Calculated properties

[PBEsol on r²SCAN geometries] V on Ni's site in amorphous Ni55W45, mean over sites (remark: not checked against measurements; a learned potential made the glass; only 1 site gave a value; sites were chosen for an easy hop of the host's atom): jump barrier into an adjacent nickel vacancy = 0.16 eV
[harmonic transition-state theory on optB88-vdW//rev-vdW-DF2] decomposition of (CH₃)₂NNH₂* to CH₃N(CH₂)NH₂* + H* over Rh(111) in the presence of coadsorbed cyclopentadienyl (Cp) at 1.9 nm⁻², cell cross-section 1.57 nm^2 (remark: the same calculation in rev-vdW-DF2 missed its lab check on clean surfaces' barriers; any barrier to entering the layer is left out; may be too fast, as any rise to the separated fragments isn't counted): log10 of the unblocked reaction probability per gas-surface encounter at 300 °C (no blocking by the layer) = -0.1
[PBEsol on HSE06 geometries] zircon-type ZrSiO₄, P substitutional on Si, charge -2, spin 1/2, about C1 symmetry, nucleus: Zr with 8 O at 2.10 to 2.34 Å, 3.1 Å from the atom with the most spin (remark: this charge is never the stable one; the isotropic part lacks core polarization): ⁹¹Zr anisotropic hyperfine coupling constant b (A∥ = a + 2b) = -2.05 MHz
[PBEsol on HSE06 geometries] β-Si₃N₄ (P6₃/m, #176), Rh interstitial, charge -2, spin 1/2, about C3h symmetry, nucleus: Rh with 3 Si at 2.45 to 2.47 Å and 3 N at 2.55 to 2.58 Å, part of the defect and with the most spin (remark: transition-metal guests' couplings missed their lab check; this charge is never the stable one; the orbital term is left out, and may be large): anisotropic ¹⁰³Rh hyperfine constant b (A∥ = a + 2b) = 0.70 MHz
[optB88-vdW//rev-vdW-DF2] SiH₂I₂* → SiH₂I* + I* step on Si-terminated TaSi₂(10-12) at a CH₃ precoverage of 7.9 nm⁻², cell cross-section 1.53 nm^2 (remark: the same calculation in rev-vdW-DF2 missed its lab check on clean surfaces' barriers; the surface itself rearranges; an adsorbed state may be short-lived; it may split as it lands; the layer has a lower arrangement that the search missed; a lower path, on which other bonds change too, may exist; the barrier may be too low, as DFT didn't follow the whole path): activation energy from the adsorbed reactant = 2.03 eV
[PBEsol on r²SCAN geometries] orthorhombic TiSi (Pnma, #62), vacancy-mediated migration of Rh, on the Si site, paired with a V_Si, axes b < c < a (remark: not checked against measurements; an upper bound; activation energies built on it missed their lab check): activation energy for migration in the [010] direction = 2.13 eV, upper bound on the migration barrier for three-dimensional diffusion = 2.90 eV, maximum saddle-point energy of the dopant-moving jumps, with the lowest dopant–vacancy pair as zero = 1.61 eV
[PBEsol] α-cristobalite SiO2(101) with 4.9 single silanols per nm², band of the torsion of OH bonded to Si (one mode per cell) at the reacting site after the step O-H* + SiMe3(OEt) → O-SiMe2(OEt)* + CH4, 1.6 nm² cell (remark: not checked against measurements; the product may have lower forms; less sure, as it couples to atoms that were held; rough, from few k-points): integrated IR absorption intensity per cell, summed over both in-plane polarisations = 120 km/mol
[RPBE//rev-vdW-DF2] the reaction MoO(acac)2(OH)* → MoO(acac)2* + OH* on Mo(111), acac: acetylacetonate (remark: close to its periodic image, so may depend on the cell's size): activation energy from the adsorbed reactant = 0.24 eV
[r²SCAN on HSE06 geometries] MgO (Fm-3m), Ti on Mg's site, charge 0, spin 1, about C2h symmetry, nucleus: O with 6 Mg at 2.10 to 2.11 Å, 4.7 Å from the atom with the most spin, mean of 12 alike (remark: in a test radical the isotropic part was over 25% off the all-electron value): Fermi contact hyperfine coupling a_iso of ¹⁷O = -0.42 MHz, anisotropic part b of the ¹⁷O hyperfine interaction (A∥ = a_iso + 2b) = -0.13 MHz
[r²SCAN-D4//ωB97X-D3(BJ)] reactant complex of the gas-phase reaction Mo(MeCp)(CO)(NO) + SiF(OH)(OSiH3)2 → MoH(OSiF(OSiH3)2)(MeCp)(CO)(NO), singlet; second reactant: a molecular model of a silanol beside a fluoride; surface modeled: silica (remark: not checked against measurements): H − H(separated reactants) at 298 K = -169.3 kJ mol⁻¹
[rev-vdW-DF2 on r²SCAN+rVV10 geometries] amorphous Si:H at 10 at.% H concentration (cell composition H₁₂Si₁₀₈), one Kr atom, at one cell's bottleneck, in a ring of 11 Si atoms, centred 1.74 Å from the nearest atom of the undisturbed glass, closest contact Kr to H 2.46 Å (remark: not checked against measurements; a learned potential made the glass; bonds of the glass change): Ea for permeation (highest transition state on the easiest route through the glass vs. the free gas) = 4.44 eV, percolation barrier for diffusion through the glass, measured from the deepest site = 4.69 eV
[PBEsol on r²SCAN geometries] hexagonal Ti₅Si₃ (P6₃/mcm, #193), Be substitutional on Si (remark: not checked against measurements): solution energy of Be relative to bulk Be and bulk Si = 2.15 eV
[DD-PBE0 on HSE06 geometries] β-Ga₂O₃ (C2/m, #12), Cd substitutional on Ga, charge 0, spin 1/2, on the Ga site with 6 O at a mean 2.00 Å, about C1 symmetry, nucleus: O with 3 Ga at 1.85 to 2.05 Å and 1 Cd at 2.21 Å, 3.07 Å from the atom with the most spin: Fermi contact hyperfine coupling a_iso of ¹⁷O = -5.29 MHz, anisotropic part b of the ¹⁷O hyperfine interaction (A∥ = a_iso + 2b) = -8.06 MHz, oxygen-17 quadrupole coupling constant (QCC) = -2.74 MHz, net spin within the atom's Voronoi cell = 0.045 electrons
[r²SCAN on HSE06 geometries] α-Al₂O₃, defect pair of a N substitutional on O and a Cu interstitial, charge -1, spin 1/2, about C1 symmetry, nucleus: O with 4 Al at 1.85 to 2.00 Å, 1.9 Å from the atom with the most spin (remark: this charge is never the stable one): oxygen-17 quadrupole coupling constant (QCC) = 2.38 MHz, net spin within the atom's Voronoi cell = 0.016 electrons
[RPBE//r²SCAN+rVV10] initially clean GaAs(110) after adsorption of 5.9 Br atoms per nm², removal of one surface atom as AsBr3(g), 1.35 nm^2 surface supercell (remark: not checked against measurements; a rebuilt layer, which a real surface needn't reach; an upper bound): lowest removal energy found among the sites, with any ligands supplied by the surface = 2.29 eV
[r2SCAN] pristine TiN(100) after an uptake of 5.6 H atoms nm⁻², recoil ejection of TiH from the surface, outward normal kick, whole TiH moiety, anchored by 4 Ti-N and 1 Ti-H bonds, Ti 2.19 Å below the highest atom, 0.71 nm² cell, 0 K: mean Ti-N bond length between it and the substrate before the kick = 2.11 Å, bond length d_Ti–H to the substrate before the impulse = 2.10 Å, r(Ti–H) within the group, before the kick = 1.78 Å, total QTAIM charge of the group prior to recoil = 1.22 e, Bader charge on the kicked Ti atom before the kick = 1.76 e, average QTAIM charge of the H atoms directly bonded to it before the impulse = -0.68 e
[HSE06 on r²SCAN geometries] amorphous In-Ga-Zn-O (In:Ga:Zn = 3:2:1), O atom (bonded to 3 Ga; 2.62 Å from the defect) at an O vacancy holding two H (charge 0; as two H on metals; the missing O was bonded to 2 In and 1 Ga; nearest metals Ga at 2.0 Å, In at 2.0 Å, In at 2.2 Å, Ga at 3.2 Å and Ga at 3.4 Å) (remark: such values missed their lab check; a learned potential made the glass): ¹⁷O quadrupolar coupling constant C_Q = 4.56 MHz
[r2SCAN] hexagonal AlN (P6₃mc, #186), Mg interstitial at an a-type TED, Burgers vector 1/3⟨11-20⟩, line along [0001], glide plane (1-100), core structure: 4 ring, one defect per 10.0 Å of line (remark: this method missed its lab check in Si; the clean core has a lower form, which was corrected for; the core shifts or is rebuilt, so it depends on the defects' spacing): binding energy to the dislocation (positive = attractive) at a Fermi level 0.56 eV above the VBM = 3.36 eV, binding energy to the dislocation (positive = attractive) at a Fermi level 3.09 eV above the VBM = 6.87 eV
[BEEF-vdW on rev-vdW-DF2 geometries] bare monoclinic HfO2(001), ordered monolayer of the carboxylic acid C8H8O2 (R-COOH → RCOO* + H*, R = benzyl, H* on a surface anion) (remark: this kind of calculation missed its lab check; at one density or more, includes a rearrangement of the surface): energetically most favourable coverage on a per-molecule basis, of 2.53 and 3.79 = 2.53 molecules/nm²
[PBEsol] Si-site Sb at the commensurate B20 CoSi(001)/TiN(111) heterointerface, N-terminated on the TiN side, Γ = 1/1.15 atoms/nm², 6:15 interface supercell, twisted by 0°, TiN lattice strained 1.5% and -2.4% (remark: the same calculation in r2SCAN missed its lab check; an idealized interface, with no sites tried inside the TiN; the interface was relaxed in a higher electronic state): change in ideal work of separation per segregant atom, Rice-Wang thermodynamic model, segregant on the CoSi fracture surface (negative if embrittling) = -1.43 eV
[r²SCAN+rVV10] hydrogenated amorphous silicon carbide (SiC:H) with 42% H (modelled as Si40C44H60), reaction Si-Si + H2S → Si-SH + H-Si of one molecule with one Si-Si bond, at one 2.31 Å bond picked as typical, with the attacked Si bonded to 1 H, 2 C and 1 Si, and the leaving Si to 2 C and 2 Si at angles of 103°, 113° and 114° to the bond, in the product (remark: the glass is a bond-switching model): net Bader charge of the silicon atom under attack = 2.71 e, Bader charge on the leaving Si atom = 2.26 e, QTAIM charge of the molecule's S atom = -0.67 e, QTAIM charge of the transferred H atom = -0.68 e
[HSE06] argutite (GeO₂), defect pair of an Al substitutional on Ge and a N substitutional on O, charge +1, spin 1/2, about C1 symmetry, nucleus: O with 2 Ge at 1.85 to 1.87 Å and 1 Al at 1.92 Å, 2.39 Å from the atom with the most spin (remark: this charge is never the stable one): Fermi contact hyperfine coupling a_iso of ¹⁷O = -9.61 MHz, anisotropic part b of the ¹⁷O hyperfine interaction (A∥ = a_iso + 2b) = -12.4 MHz, oxygen-17 quadrupole coupling constant (QCC) = 6.33 MHz, EFG asymmetry parameter η = 0.72, net spin within the atom's Voronoi cell = 0.068 electrons, s contribution to the site's PAW-sphere spin magnetisation = 0.002 electrons
[HISS] Ge_db + H (site back-bonded to three Ge) near the interface of a GeO₂ film on a Ge(001) substrate, 0.8 Å on the germanium side of interface no. 1 (remark: one site in one model; a lower structure may be missing; not checked against measurements): energy released on binding a free H atom, with the defect in charge state 0 both before and after = 3.15 eV, binding energy referenced to a single H atom in vacuum (p-type limit with EF at the Ge VBM, positive for exothermic binding) = 3.15 eV, energy gained on binding a free hydrogen atom when the Fermi level lies at germanium mid-gap = 3.00 eV, binding energy relative to an isolated H atom with the Fermi level at the Ge conduction band minimum (positive = bound) = 2.54 eV
[DD-r²SCAN] HfZrO4 (Pc), N on O's site next to Y on Hf's site, an ordered alloy, in its lowest form at each charge (remark: its two charges lie on unlike sites or axes; not checked against measurements): ε(3+/2+) − Ev = 1.73 eV, pressure coefficient of the (+3/+2) transition level relative to the valence band maximum = -16 meV/GPa, d[EC − ε(+3/+2)]/dP = 29 meV/GPa